## Ru2CoSn (space group Fm-3m), (110) surface, 8.8 Å film
PBE results
specific surface energy: 1.61 J m⁻²